Calculated properties

HfFeRh$_{4}$Zn$_{2}$ [P4/mmm, no. 123] was studied in r2SCAN meta-GGA, where its Hf 5d PDOS per atom integrated over occupied states equals 3.0, its DOS-weighted average of E − E$_{F}$ over occupied Hf 5d states equals -3.11 eV, its Fe 3d PDOS per atom integrated over occupied states equals 6.4, its DOS-weighted average of E − E$_{F}$ over occupied Fe 3d states equals -3.66 eV, its Rh 4d PDOS per atom integrated over occupied states equals 8.5 and its DOS-weighted average of E − E$_{F}$ over occupied Rh 4d states equals -2.55 eV.

Within r2SCAN+rVV10, Ag2BeSnSe4 [I-42m] is found to have an elastic tensor component C$_{11}$ of 69.4 GPa, an elastic tensor component C$_{12}$ of 53.4 GPa, an elastic tensor component C$_{13}$ of 50.6 GPa, an elastic tensor component C$_{33}$ of 89.2 GPa, an elastic tensor component C$_{44}$ of 19.2 GPa and an elastic tensor component C$_{66}$ of 31.8 GPa.

Sr$_{2}$Ir$_{2}$Cu [Immm, no. 71] was studied in r2SCAN meta-GGA, where its ε$_{2}$ at 0.5 eV excluding the intraband (Drude) term equals 32, its ε$_{2}$ at 0.75 eV excluding the intraband (Drude) term equals 24, its ε$_{2}$ at 1 eV excluding the intraband (Drude) term equals 17, its ε$_{2}$ at 1.25 eV excluding the intraband (Drude) term equals 21, its ε$_{2}$ at 1.5 eV excluding the intraband (Drude) term equals 21 and its ε$_{2}$ at 2 eV excluding the intraband (Drude) term equals 11.

VMnFe [P3m1, no. 156] was studied in r2SCAN meta-GGA, where its magnetization M equals 0.90 μB per atom.